Computed values

interstitial H near the interface of nitrided SiO2 on 4H-SiC(11-20), 6.8 Å into the 4H-SiC from interface 2, bonded to 1 C at charge +1, bonded to 4 Si at charge -1 by r2SCAN (remark: one site in one model; the same calculation in HSE06 missed its lab check) => U_eff = E(q+1) + E(q−1) − 2E(q) at q = 0 -1.09 eV
clean W(110), Mo(CO)6 adsorbed on a full inhibitor layer of benzenethiol (bound by PhSH → C6H5* + S* + ½ H2; 2.0 per nm²), surface cell area 1.48 nm² by optB88-vdW//r²SCAN+rVV10 (remark: not checked against measurements) => adsorption energy for molecular (undissociated) adsorption, negative if favorable -0.64 eV
SiO2 on Si(001), Si dangling bond (backed by three Si, a model of the Pb1 centre) with B in place of the Si near the interface, 0.7 Å into the Si from interface 2 by HISS (remark: one site in one model; the same calculation in HSE06 missed its lab check) => 0/-1 CTL with respect to the VBM of Si 1.20 eV
c-Si, interstitial copper (Cuᵢ) diffusion, path: the lowest for long-range travel, charge +1 by HSE06 (remark: the same calculation in r2SCAN missed its lab check) => ΔVm (> 0 if the migration barrier rises under compression) 3.5 Å^3, biaxial strain sensitivity of the activation energy for migration, (001) plane, tension positive -27 meV/%, strain derivative of the migration barrier for uniaxial stress along [110] (tensile strain positive) -12 meV/%
the gas-phase dissociation Zn(OH)2⁻ → Zn(OH)⁻ + OH by ωB97M-V//ωB97X-D3(BJ) (remark: not checked against measurements) => ΔE_diss(0 K) 2.83 eV
titanium-doped ZrO₂ in the polar Pca2_1 phase, Ti on 6.25% of cation sites, εxx = εyy = -2% referred to the polar phase's (111) plane, this phase's own lowest-energy orientation, one SQS realization, Zr₃₀Ti₂O₆₄ by PBEsol (remark: not checked against measurements) => shortest edge length of the pseudo-cubic unit cell 5.001 Å, pseudocubic lattice parameter bpc, with apc ≤ bpc ≤ cpc 5.014 Å, largest pseudocubic lattice parameter 5.201 Å
single gas-phase pair of neutral Xe and Ba atoms, lowest-lying state found, rV(r)/(Z_1Z_2) in atomic units by scalar-relativistic r²SCAN (remark: not checked against measurements) => Coulomb screening function at an internuclear distance of 0.8 Å 0.0150, Coulomb screening function at an internuclear distance of 0.9 Å 0.0110, Coulomb screening function at an internuclear distance of 1 Å 0.00819, Coulomb screening function at an internuclear distance of 1.1 Å 0.00625, Coulomb screening function at an internuclear distance of 1.2 Å 0.00487, Coulomb screening function at an internuclear distance of 1.3 Å 0.00385
GaEt3 adsorbed on bare Ti(0001), molecular adsorbate, areal density 0.84 nm⁻² by rev-vdW-DF2 (remark: the same calculation in r2SCAN+rVV10 missed its lab check; the program warned about an electronic state; at best metastable, as a reacted form is lower in r2SCAN+rVV10) => adsorption energy, defined as E(adsorbate/surface) − E(surface) − E(free adsorbate) -2.65 eV
H interstitial in amorphous In-Ga-Zn-O (In:Ga:Zn = 1:2:1), +1 charge, hydroxyl H on an O linked to In at 2.12, 2.31 Å, next O at 2.31 Å from H by r2SCAN (remark: a learned potential made the glass; this method's wavenumbers just missed their lab check) => ν_O-H (harmonic) 3732 cm-1, O–H bond length 0.967 Å, net Bader charge of H 0.58 e
an O vacancy with added N near the interface of amorphous Al2O3 on amorphous InGaZnO4, 1.6 Å into the amorphous InGaZnO4 from interface 2 by HISS (remark: one site in one model; includes a wider rearrangement of the stack; a lower structure may be missing; not checked against measurements) => binding energy of N relative to a free N atom (positive if bound), charge state +2 before and after binding 0.98 eV
H₂Se adsorbed on hydroxylated monoclinic HfO₂(1̄11) with 2.3 × 10¹⁴ terminal and 2.3 × 10¹⁴ bridging OH per cm², molecular adsorbate, areal density 0.76 nm⁻² by rev-vdW-DF2//r²SCAN+rVV10 (remark: not checked against measurements; at best metastable, as a reacted form is lower in r2SCAN+rVV10) => adsorption energy, defined as E(adsorbate/surface) − E(surface) − E(free adsorbate) -0.63 eV
low-k organosilicate glass (SiCOH) with a 1:3 CH3:Si ratio (Si₃₀C₁₀O₅₅H₃₀ supercell), reaction Si-CH3 + H2 → Si-H + CH4 of one molecule with one Si-CH3 bond, a single 1.83 Å bond, picked for its low product energy, between the attacked Si (bound to 3 O, 1 C) and the leaving C (bound to 3 H, 1 Si, angles to the bond 110°, 111°, 112°) by PBE0-D3(BJ) on r²SCAN+rVV10 geometries (remark: not checked against measurements; the glass is a bond-switching model) => energy of the pre-reaction complex relative to the gas-phase molecule and the bare glass 0.20 eV
Au_6 on bare Ge(100)-p(2×2) featuring buckled surface dimers, no passivation, best structure from the search, no reaction with the substrate by rev-vdW-DF2 (remark: the same calculation in r2SCAN+rVV10 missed its lab check; may include a change of the surface itself; rests on an intact structure that is metastable against reacting with the surface) => Eb/n relative to isolated adatoms (positive = attractive) 0.37 eV
MoO₂* → MoO* + O* on Mo(110) precovered with 10.7 O/nm², supercell area of 1.12 nm² by r²SCAN+rVV10//rev-vdW-DF2 (remark: this method puts whole depositions too far uphill; the layer rearranges into a higher form than its reference, and a lower one may exist; an adsorbed state may be short-lived; the layer has a lower arrangement that the search missed) => reaction energy for separately adsorbed reactants and products -0.79 eV
Al(Me-amd)(CH3) adsorbed on Ru(10-11), Me-amd: N,N'-dimethylacetamidinate by optB88-vdW//rev-vdW-DF2 (remark: the same calculation in rev-vdW-DF2 missed its lab check) => energy of formation from Al(s), CH₄(g), NH₃(g) and H₂(g) 0.67 eV
cubic Ir (#225), iridium vacancy diffusion, native-atom diffusion, not impurity diffusion by optB86b-vdW on r²SCAN geometries => activation energy for diffusion including vacancy formation, thermal equilibrium vacancies 4.31 eV